Calculated properties

| crystal | symmetry | case | theory | remark | result |
|---|---|---|---|---|---|
| atomic N adsorbed on bare monoclinic WO3(001) | - | coverage 0.92 per nm² | r²SCAN+rVV10 | not checked against measurements; at best metastable, as a reacted form is lower in r2SCAN+rVV10 | E_ad (negative values indicate attraction to the surface) -1.79 eV; adsorption energy using one-half the total energy of free N2 as the zero 3.00 eV |
| Si (Fd-3m) with Be on 3.12% of the Si sites (1.5×10²¹ cm⁻³) | - | periodic array of neutral dopants, at the undoped r2SCAN lattice, no spin-orbit coupling | HSE06 on r²SCAN geometries | not checked against measurements | band velocity at E_F normalised to the undoped value after correction for band folding by the dopant array 1.01; unfolded spectral weight at the Fermi level 75 %; beryllium admixture in the band at the Fermi energy 4.9 %; host band weight on the substitution site before doping (at the Fermi surface) 3.1 % |
| reaction [VO(H2O)5]²⁺ + H3SiO4⁻ ⇌ [VO(H3SiO4)(H2O)4]⁺ + H2O in aqueous solution | - | ligand, in any protonation state: silicate | LC-ωPBE-D3(BJ)/SMD//B3LYP-D4 with no outer waters | the same calculation in ωB97M-V/SMD missed its lab check; the method's mean absolute error on like measurements is 10.4 log units | lg K for complex formation at 25 °C 17.6 |
| reaction Al(iPr-amd)(CH3)2* → Al(CH3)2* + iPr-amd* on Al/Cu-terminated θ-CuAl2(101) | - | iPr-amd: N,N'-diisopropylacetamidinate | harmonic transition-state theory on RPBE//rev-vdW-DF2 | - | log10 of the reverse rate coefficient in s⁻¹ per surface site at 300 °C, for unit coverages of the reacting species 5.8; log10 of the reactive sticking probability at 300 °C -18.3 |
| wurtzite AlN with Be on 25% of the cation sites and Ti on 25% of the cation sites | - | stress-free, one quasi-random Al24Be12Ti12N48 cell, lowest unconstrained path found for polarization reversal in 48 formula units | LDA | not checked against measurements | switching barrier E_b 55.3 meV per formula unit |
| amorphous Ga-Zn oxide (Ga:Zn = 1:5) | - | Zn atom (bonded to 4 O at 1.91 to 2.02 Å), defect-free, quenched sample 5 | r²SCAN with semicore states | such values missed their lab check; a learned potential made the glass; the sign means little, as η is near 1 | C_Q(⁶⁷Zn) -21.9 MHz |
| first transition state for cleavage of the Ge–Si bond in the SiGe cluster model Ge(SiH3)(OH)2-SiH3 by OH⁻ in aqueous solution | - | 6 further explicit waters, etchant at 1 mol/L, associative path; at this point: Ge-O forms and 2 H transfers | ωB97M-V/SMD//B3LYP-D4 | - | Wiberg bond index of the Ge–Si bond to the leaving group 0.95; IAO atomic charge at the Ge centre 0.85 e; charge of the departing Si atom in the intrinsic atomic orbital basis 0.43 e; bond order (Wiberg) of the nascent Ge–O bond 0.09 |
| zinc-blende GaAs | F-43m | Si on Ga's site next to interstitial H, in its lowest form at each charge | DD-r²SCAN | the pair may not be bound | (2+/0) transition level above the valence band 0.21 eV; pressure coefficient of ε(+2/0) − E_V -41 meV/GPa; d[E_C − ε(+2/0)]/dP 154 meV/GPa |
| clean surface of Al2O3 in the amorphous phase | - | surface O atom (bonded to 2 Al, and to Zn of the adsorbate; 0.3 Å below the adsorbate-free surface's top heavy atom) beside intact adsorbed ZnEt2, 0.90 nm⁻² coverage | PBEsol ΔSCF on r²SCAN+rVV10 geometries | its lab check passed, but had no case like this; one small patch, and a learned potential made the glass; at best metastable, as a reacted form is lower; a bond of the surface opens | BE(O 1s) relative to E_vac of the surface prior to adsorption (single-line experimental calibration) 536.40 eV; O 1s CLS relative to the substrate component -0.49 eV |
| reaction Si2H6* → 2 SiH3* on Si-terminated IrSi(011) (axes b < a < c) precovered with 5.1 F per nm² | - | surface cell area 1.57 nm² | harmonic transition-state theory on optB88-vdW//rev-vdW-DF2 | the same calculation in rev-vdW-DF2 missed its lab check on clean surfaces' barriers; an adsorbed state may be short-lived; it may split as it lands; only an estimate, as no saddle converged; further bonds break past the saddle | base-10 logarithm of the forward reaction rate constant in s⁻¹ at 200 °C 5.0; base-10 logarithm of the forward reaction rate constant in s⁻¹ at 300 °C 6.3; base-10 logarithm of the forward reaction rate constant in s⁻¹ at 400 °C 7.3 |
| SiH3Cl/TaSi2(10-12) (Si-terminated, Si precoverage 11.8 nm⁻²) | - | surface cell area 1.53 nm² | RPBE//rev-vdW-DF2 | the same calculation in rev-vdW-DF2 missed its lab check on clean surfaces | adsorption energy, with more negative values meaning stronger binding 0.26 eV |
| monoclinic (P21/c) Hf0.5Zr0.5O2 with Mg on 6.25% of the cation sites and W on 6.25% of the cation sites | - | stress-free, one quasi-random Hf14Zr14Mg2W2O64 cell | PBEsol | not checked against measurements | calculated bandgap (counting any defect levels) 2.46 eV |
| α-quartz SiO2 | - | complex formed by a C dopant on a Si site and a F dopant on an O site, spin-polarized, total moment 0 μB at charge state +1 and 1 μB at charge state 0, not the lowest-energy structure but a metastable one at charge state +1 | r2SCAN | it has rearranged away from the named sites | offset ΔQ of the potential energy curve minima for charge states +1 and 0 2.18 amu^½ Å; largest single-atom relaxation between charge states +1 and 0 0.28 Å |
| HfO2 (Pca2₁) doped with Sn at 6.25% of the cation sublattice | - | epitaxially strained to the (111) plane of the polar phase at -2% biaxial strain, in its own lowest-energy orientation, single Hf30Sn2O64 SQS | HSE06 on r²SCAN+rVV10 geometries | not checked against measurements | calculated bandgap (counting any defect levels) 5.72 eV |
| LiTaO3 | R3c | (10-11) surface, LiNbO3-type structure, 16.9 Å slab, with a stepped cut in a cell of 5.47 × 9.09 Å at 86°, on one of the slab's two faces, for the O atom 0.48 Å below the outermost atom | r2SCAN | may depend on the slab's thickness; the slab may have begun to change phase, so it may depend on the thickness | q_Bader -1.27 e; d_min(O-Ta) 1.814 Å |
| amorphous In-Ga-Zn oxide (In:Ga:Zn = 2:1:2) | - | O atom (bonded to 3 In and 1 Zn; 2.56 Å from the defect) at interstitial H (charge -1; as H on metal; nearest metals Zn at 1.6 Å, In at 2.1 Å, In at 2.6 Å, In at 3.0 Å and In at 3.4 Å) | HSE06 on r²SCAN geometries | such values missed their lab check; a learned potential made the glass; usually not the lowest form at this charge | ¹⁷O C_Q -3.21 MHz |
| AlN | - | complex formed by a N interstitial and a N interstitial, charge +1, C1 symmetry, local vibrational mode: the 3rd highest of 3, shared by the defect's N and N | RPBE at r²SCAN's lattice | - | harmonic vibrational frequency 1089 cm^-1 |
| amorphous Ga-Zn oxide (Ga:Zn = 1:2) | - | Ga atom (bonded to 5 O at 1.86 to 2.13 Å), defect-free, quenched sample 4 | LAK on r²SCAN geometries | such values missed their lab check; a learned potential made the glass | C_Q (e²qQ/h) of ⁷¹Ga -10.5 MHz |
| Rh-on-Rh(100) thermal ALD with pulse sequence MeCpRh(CHD), O2, H2 | - | doses: 10 Pa for 2 s then 100 Pa for 10 s then 100 Pa for 10 s, with 5 s purges, chd: 1,3-cyclohexadiene | a mean-field microkinetic model on rev-vdW-DF2 (worse than guessing on published processes) | this model missed its lab check; the model has no sink for the precursor's carbon, so any that stays limits growth; saturation is unsure, as dense layers rebuild the surface; the precursor may go on decomposing, so the real window may end far lower; the film may be impure | T_min of the ALD window (scan range 50–400 °C) 150 °C |
| vacancy-compensated Gd-doped Pca2₁ Hf0.75Zr0.25O2, Gd on 12.5% of cation sites and vacancies on 3.12% of O sites | - | fully relaxed (zero stress), one Hf21Zr7Gd4O62 SQS realization, single ferroelectric domain, Voigt axes 1 ∥ long lattice vector and 3 ∥ P counted from fluorite | PBEsol | not checked against measurements | d33 -1.3 pm/V; d31 2.4 pm/V; d32 -3.2 pm/V; d15 4.4 pm/V; d24 10.1 pm/V; clamped-film piezoelectric coefficient d33,f along c -1.75 pm/V |
| reaction CH* → C* + H* on Si-terminated tetragonal WSi2(112) precovered with 4.8 F per nm² | - | surface cell area 1.24 nm² | RPBE//rev-vdW-DF2 | the surface itself rearranges | E_TS − E_IS, with the adsorbed reactant as initial state 1.84 eV; reverse E_a relative to isolated adsorbed products 0.64 eV; change in transition-state energy from the clean surface, with both energies relative to the gas 0.08 eV |
| short-circuited W(110)/Pca2_1-ZrO2(001)/W(110) heterostructure | - | 8 cation planes thick, bcc W strained to fit the film, abrupt single-domain model, polarization counted from cubic fluorite, with 1/2 O removed and 1/2 F added for each outermost cation at its top interface, polarized away from the top interface | r²SCAN+rVV10 | not checked against measurements | Δ(E_CBM − E_F) at the top interface relative to the stoichiometric termination -0.18 eV |
| gallium zinc oxide (amorphous, 2 Ga per 1 Zn) | - | Ga atom (bonded to 4 O; 4.00 Å from the defect) at interstitial H (charge +1; as a hydroxyl; nearest metals Ga at 2.5 Å, Zn at 2.6 Å, Ga at 3.2 Å, Zn at 3.3 Å and Ga at 3.3 Å) | LAK on r²SCAN geometries | such values missed their lab check; a learned potential made the glass; includes a lasting rearrangement of the glass; the sign means little, as η is near 1 | C_Q (e²qQ/h) of ⁷¹Ga -6.1 MHz |
| pristine cobalt (0001) substrate | - | Cl atom (bonded to W) of intact adsorbed WCl5, 1.19 nm⁻² coverage | r²SCAN on r²SCAN+rVV10 geometries | a charge-transfer final state, so the main line may lie higher | Bader charge on core-ionised Cl, counting the hole's positive charge 0.02 e; gain in QTAIM electron population of the adsorbate due to the core hole (exaggerates the charge transfer) 0.94 |